crystal & space group & case & theory & optical reflectance for 633 nm light [%] & Q_LSP (−ε′/ε″) at 633 nm & L* & a* (redness/greenness) & b* & C* \\
\hline
Ni2CoO4 spinel & Fd-3m & wavelength: 633, thickness: 10 & DFT-r2SCAN & 30 & 0.00 & 60 & 5 & -3 & 5 \\